Crystal	Case	Theory	Remark	Decadic logarithm of the rate coefficient in s⁻¹ for reaction out of the adsorbed state at 250 °C
a-HfO₂ slab with 6.7 surface OH per nm²	reaction O-[C3H9Si]* + Hf(NO3)4 → O-Hf(NO3)3* + [C3H9Si]NO3 at a full inhibitor layer of (dimethylamino)trimethylsilane (bound by SiMe3(NMe2) + H* → SiC3H9* + C2H7N; 2.5 per nm²), supercell area 1.19 nm², p_gas = 10 Pa	transition-state theory on HSE06-D3(BJ)//r²SCAN+rVV10	not checked against measurements; one patch of a glass that a learned potential made; with estimated vibrations	-11.3
methylated a-SiO₂ slab modeling SiOCH, bearing 2.8 Si-CH₃ groups and 1.4 OH groups per nm²	reaction O-H* + CoCp(CO)2 → O-Co(CO)2* + CpH (CoCp(CO)2 = dicarbonyl(cyclopentadienyl)cobalt) at a full inhibitor layer of acetic acid (bound by AcOH + OH* → C2H3O2* + H2O; 0.7 per nm²), supercell area 1.45 nm², p_gas = 10 Pa	transition-state theory on optB88-vdW//r²SCAN+rVV10	not checked against measurements; one patch of a glass that a learned potential made; the slab may have a lower form; with estimated vibrations	-10.6